DFT results

Within r2SCAN+U, GeVCl₄ (space group #24) is found to have a net spin moment of 0.00 μB per atom.